DFT results

At the PBE0-D3(BJ)/SMD//B3LYP-D4 level, Si–O bond cleavage in SiH3–OSiH3 (HSQ cluster model) by OH⁻ in aqueous solution (microsolvated by 3 extra waters, 1 mol/L etchant, associative route) (remark: this method missed its lab check; in ωB97M-V/SMD it lies below a neighboring minimum, so is no barrier from that side) shows a Gibbs free energy difference ΔG at 25 °C of transition state 1 (Si-O formation accompanied by H transfer) with respect to the sum of the isolated reactants of 30.7 kJ/mol.
According to r²SCAN-D4/SMD//B3LYP-D4, aqueous-phase Si–H scission by OH⁻ in the Si(SiH3)F2-H cluster model of Si (microsolvated by 3 extra waters, 1 mol/L etchant, associative route) (remark: this method missed its lab check; no saddle was found, so a constrained structure stands in for it; in ωB97M-V/SMD it lies below a neighboring minimum, so is no barrier from that side) has a Gibbs free energy difference ΔG at 25 °C of transition state 1 (Si-O formation accompanied by H transfer) with respect to the sum of the isolated reactants of 31.9 kJ/mol.